Simulation summary

Crystal & Space group & Method & Hole mass (harmonic mean over directions) [m_e] & Shear modulus (Hill average) [GPa] & Young's modulus (Hill average) [GPa] & Poisson's ratio (Hill average) & Longitudinal speed of sound in a polycrystal [km/s] \\
\hline
BeHgZnSe3 & Imm2 & GGA-PBEsol & 0.181 & 26.54 & 69.96 & 0.318 & 3.955 \\